{"compound": "trigonal AgAsO6Te", "space_group": "P-31c, #163", "system": "for T = 300 K", "method": "r2SCAN", "median mean free path of heat-carrying phonons [nm]": 8.6, "median group velocity of heat-carrying phonons [km/s]": 2.4, "median lifetime of the phonons responsible for heat conduction [ps]": 3.2}
{"compound": "Al8SbAs7", "space_group": "F-43m", "method": "r2SCAN", "single-axis rms displacement u_rms (Al, 298 K) [Å]": 0.092, "single-axis rms displacement u_rms (Sb, 298 K) [Å]": 0.089, "single-axis rms displacement u_rms (As, 298 K) [Å]": 0.086}